compound, case, theory, remark, result
HF + Si(OH)3(OSi(OH)3) → SiF(OH)3 + Si(OH)4 (in water), "undissociated molecules at 1 mol/L in pure water, no explicit solvent", ωB97M-V/C-PCM//B3LYP-D4, checked against only a few measurements, Gibbs free energy of reaction at 25 °C -30.8 kJ/mol
NH2OH + Ge(OH)3(OGe(OH)3) → Ge(OH)3(ONH2) + Ge(OH)4 (in water), "undissociated molecules at 1 mol/L in pure water, no explicit solvent", PBE0-D3(BJ)/SMD//B3LYP-D4, checked against only a few measurements, Gibbs free energy of reaction at 25 °C 8.3 kJ/mol
aqueous reaction HOOCCOOH + Sn(OH)3(OSn(OH)3) → Sn(OH)3(OC(O)(C(O)(OH))) + Sn(OH)4, "undissociated molecules at 1 mol/L in pure water, no explicit solvent", LC-ωPBE-D3(BJ)/SMD//B3LYP-D4, checked against only a few measurements, Gibbs free energy of reaction at 25 °C -13.2 kJ/mol
reaction of H2O2 with SiH2(OH)(GeH3) in water to give H2O and SiH2(OH)(OGeH3), "undissociated molecules at 1 mol/L in pure water, no explicit solvent", ωB97M-V/SMD//B3LYP-D4, checked against only a few measurements, Gibbs free energy of reaction at 25 °C -461.5 kJ/mol; ΔE_rxn (electronic) -477.4 kJ/mol
aqueous reaction HF + H14OSi9 (SMILES O[Si]12[SiH2][SiH]3[SiH2][SiH]([SiH2][SiH]1[SiH2]3)[SiH2]2) → H15FOSi9 (SMILES O[Si]1(F)[SiH2][SiH]2[SiH2][SiH]([SiH3])[SiH2][SiH]1[SiH2]2), "undissociated molecules at 1 mol/L in pure water, no explicit solvent", LC-ωPBE-D3(BJ)/SMD//B3LYP-D4, checked against only a few measurements; the continuum hydrates HF too weakly, Gibbs free energy of reaction at 25 °C -91.3 kJ/mol
reaction of H2O with Ti(OH)3(OTiF3) in water to give TiF3(OH) and Ti(OH)4, "undissociated molecules at 1 mol/L in pure water, no explicit solvent", PBE0-D3(BJ)/SMD//B3LYP-D4, checked against only a few measurements, Gibbs free energy of reaction at 25 °C 16.8 kJ/mol
reaction of H2O with SiH(OSiH3)3 in water to give SiH3(OH) and SiH(OH)(OSiH3)2, "undissociated molecules at 1 mol/L in pure water, no explicit solvent", ωB97M-V/SMD//B3LYP-D4, checked against only a few measurements, Gibbs free energy of reaction at 25 °C 6.8 kJ/mol; ΔE_rxn (electronic) 21.3 kJ/mol
the aqueous reaction HCl + In(OH)2(NH2)(H2O) → NH3 + InCl(OH)2(H2O), "undissociated molecules at 1 mol/L in pure water, no explicit solvent", ωB97M-V/SMD//B3LYP-D4, checked against only a few measurements, Gibbs free energy of reaction at 25 °C -55.4 kJ/mol; ΔE_rxn (electronic) -58.9 kJ/mol